NbReS2Se2 (space group P-6m2), +1.5% biaxial strain in the (0001) plane
functional: DFT-LDA
theoretical band gap: 0.00 eV